Computed values

Q: What does LC-ωPBE-D3(BJ)/SMD//B3LYP-D4 give for the rupture of the Sn–O linkage of Sn(OH)3–OSi(OH)3 (a molecular model of tin silicate) on reaction with HCl in water (pathway with the new ligand coordinating to the metal first, 3 additional explicit waters, preformed etchant complex at 1 mol/L) (remark: this method missed its lab check; includes the metal's uptake of water; the metal may hold too few waters; forms with a further bridge, which can be much lower, were left out)?
A: The G(reactant complex) − G(separated reactants) at 25 °C is -64.4 kJ mol⁻¹, the Gibbs free energy of the first transition state (Sn-Cl bond formation) relative to the separated reactants at 25 °C is -27.6 kJ mol⁻¹, the Gibbs free energy of the first intermediate (bond intact, new non-water ligand on the metal) relative to the separated reactants at 25 °C is -83.4 kJ mol⁻¹, the Gibbs energy ΔG at 25 °C of transition state 2 (2 hydrogen transfers) referenced to infinitely separated reactants is -49.8 kJ mol⁻¹, the Gibbs free energy change at 25 °C from the separated reactants to the second intermediate, with the bond intact and a new non-water ligand on the metal center is -50.2 kJ mol⁻¹ and the free energy of the third transition state (Sn-O bond breaking) with respect to the isolated reactants at 25 °C is -33.3 kJ mol⁻¹.

Task: estimate the r²SCAN on r²SCAN+rVV10 geometries result for a C atom (in C4H10Al; bonded to 3 H and C; one of 2 alike) of reacted AlEt3 (split into C4H10Al (on O) and C2H5 (on Si)) on dried amorphous SiO2, with strained, exposed Si and 1.4 free OH per nm² (coverage 0.69 per nm²) (remark: one small patch, and a learned potential made the glass; the surface is metastable, as it has a lower form; other products may be lower).
Answer: net Bader charge of the carbon atom in the ground state 0.00 e, Bader charge of C with the core hole (hole charge included) -1.09 e, Bader electrons gained by the adsorbate upon core-hole creation (overestimates the charge transfer) 0.07 and CLS_max − CLS_min for C 1s over like atoms (initial state) 0.26 eV

Task: estimate the PBEsol on HSE06 geometries result for substitutional palladium in diamond cubic silicon (charge +1, spin 1/2, about C3v symmetry, nucleus: Si with 3 Si at 2.34 to 2.38 Å and 1 Pd at 2.38 Å, 3.99 Å from the atom with the most spin, mean of 3 alike) (remark: rough, as it's sensitive to the k-mesh; the isotropic part lacks core polarization).
Answer: ²⁹Si Fermi contact term -10.6 MHz and ²⁹Si anisotropic hyperfine parameter b (with A∥ = a + 2b) -3.31 MHz

Task: estimate the harmonic transition-state theory on optB88-vdW//rev-vdW-DF2 result for the reaction AlHCl* → AlCl* + H* on Al/Sc-terminated Al3Sc(111) (remark: the same calculation in rev-vdW-DF2 missed its lab check on barriers).
Answer: log10(kf/s⁻¹) at 200 °C 8.7, log10(kf/s⁻¹) at 300 °C 9.5, log10(kf/s⁻¹) at 400 °C 10.1 and log10 of the reverse reaction rate per site in s⁻¹ at unit coverages and 300 °C 8.6

Task: estimate the optB88-vdW//r²SCAN+rVV10 result for the reaction [I]* + Hf(NMe2)4 → NMe2* + [I]Hf(NMe2)3 (Hf(NMe2)4 = tetrakis(dimethylamido)hafnium) at a full inhibitor layer of iodoethane (bound by EtI → C2H5* + I*; 1.7 per nm²) on amorphous HfO2 with 6.7×10¹⁴ OH/cm² (1.19 nm² surface unit cell) (remark: not checked against measurements; crowded by its periodic images; from a constrained structure, not a true saddle; one patch of a glass that a learned potential made; the constraint may raise the top).
Answer: activation barrier from the adsorbed state 0.38 eV

Q: What does ωB97X-D3(BJ) give for gaseous FeCl(CO)2 (name: dicarbonylchloroiron) (remark: a ground state's spin is unsure)?
A: The Fe–Cl distance is 2.168 Å, the Fe–C interatomic distance (central atom to ligand) is 1.944 Å, the carbon–iron–carbon angle is 111 degrees, the narrowest C–Fe–Cl angle is 124 degrees and the θ_max(C–Fe–Cl) is 125 degrees.

Q: What does RPBE//rev-vdW-DF2 give for CH3OH adsorbed on Ru(0001) precovered with 1.3 PhEt per nm² (1.59 nm² cell, PhEt: ethylbenzene) (remark: the same calculation in rev-vdW-DF2 missed its lab check on clean surfaces)?
A: The adsorption energy E_ads (negative = bound) is 0.03 eV.

Q: What does PBEsol give for N at the Σ13 symmetric tilt grain boundary of bcc Mo with boundary plane (431) and tilt axis [-111] (area per solute atom of 1.01 nm²) (remark: the same calculation in r2SCAN missed its lab check)?
A: The solute trapping energy at the most stable trap site relative to an interstitial site in bulk Mo, negative if trapped is -1.65 eV.